Crystal & Space group & System & Theory & Mean surface energy [J/m²] & Mean tensile surface stress averaged over directions [N/m] \\
\hline
AlPdTi & P6$_{3}$/mmc & (10$\bar{1}$1) surface, Pd-terminated, with Ti beneath and, on the other side, Al-terminated, with Ti beneath & r2SCAN & 1.99 & 1.5 \\